First-principles data

Formula, Case, Method, Remark, Result
180° domain wall on the (21-30) plane in wurtzite AgI, "an IDB* broken by a kink at every 2.5 cells, which steps forward by shifting these kinks along", r2SCAN, not checked against measurements; the functionals may have ended in unlike forms of the wall, domain-wall energy 22.5 mJ/m²
180° domain wall on the (10-10) plane in wurtzite Al0.741Zn0.130Ti0.130N, "IDB* zigzag wall, one random alloy configuration, 216-site supercell", LDA on r²SCAN+rVV10 geometries, not checked against measurements, domain-wall energy 202 mJ/m²; average barrier to domain-wall displacement by one step with the wall constrained to stay planar 369 mJ/m²